First-principles data

formula, symmetry, functional, remark, formation energy [eV/atom], measured
LaScAl2O6, "P-3m1, #164", PBEsol, -, -3.2, -
Zn2Ga2Se5, "P-3m1, #164", MACE-MPA-0 (machine-learned potential), doubtful: it includes the strain energy of another functional's geometry, -0.4, -
AuLiTe4, "P2/c, #13", PBE+D3, doubtful: it includes the strain energy of another functional's geometry, -0.2, -
Sn2ZnSe3, P-3m1, optB86b-vdW, doubtful: it includes the strain energy of another functional's geometry, -0.4, -
AgRu3Si2, "P6/mmm, #191", SCAN, doubtful: it includes the strain energy of another functional's geometry, 0.1, -
magnesium antimonide (Mg3Sb2), "Pn-3m, #224", PBE, doubtful: it includes the strain energy of another functional's geometry, -0.2, "Mg3Sb2 (P-3m1): formation enthalpy = -71.7 kcal/mol, or -0.622 eV/atom (298 K)"
Cu2AlGaO4, P-31m, PBEsol, -, -1.7, -
SrPbZr2O6, Pmm2, PBEsol, doubtful: it includes the strain energy of another functional's geometry, -2.9, -